Calculated properties

formula; case; method; remark; (+3/+2) charge transition level above the VBM of amorphous In₂O₃ [eV]
nitrogen on the oxygen site with added hydrogen near the interface of a-HfO₂ on a-In₂O₃; in the amorphous In₂O₃, 2.3 Å away from interface 1; HISS; "one site in one model; a metastable level in HSE06; the glass itself may hold the carrier; the passivant doesn't stay bonded at the defect; includes a wider rearrangement of the stack; the same calculation in HSE06 missed its lab check"; 2.50